Calculated properties

crystal; space group; theory; result
Ni8O7; Pmmm, no. 47; r2SCAN, with the LDA for the positron; positron lifetime in the perfect crystal 109 ps
brannerite-type copper(II) metavanadate(2 0 1) slab; C2/m, no. 12; r2SCAN+U+rVV10; ionization energy 8.39 eV
Nb5MoSb2; P42/nnm, no. 134; r2SCAN meta-GGA; magnetic moment 0.00 μB per atom
MgAuGa; P-62m; r2SCAN meta-GGA; magnetic moment 0.00 μB per atom
Sr2AgTcO6; P21/c, no. 14; DD-r2SCANH with spin-orbit coupling; calculated band gap 1.23 eV
In2Se2S; R3m, no. 160; r2SCAN+rVV10; volume 26.3 Å³ per atom
Mg7MnScGa8Al7O32; P1, no. 1; r2SCAN meta-GGA; volume 9.9 Å³ per atom
NaSrAlH2F4; P3; HSE06 hybrid DFT; "calculated least direct gap 5.13 eV; calculated band gap with spin-orbit coupling 5.13 eV"